NaLu2F7 in R-3m was studied in r²SCAN, where its G equals 38 GPa and its Young's modulus E equals 97 GPa.
Within r²SCAN, AgCuHgSnTe4 in I-4 is found to have a G of 17 GPa and a Young's modulus E of 44 GPa.
BaSrHfSnO6 in F-43m was studied in r2SCAN+rVV10, where its G equals 105 GPa and its Young's modulus E equals 263 GPa.
Mo3NiB3 in Cmcm was studied in r²SCAN, where its G equals 202 GPa and its Young's modulus E equals 501 GPa.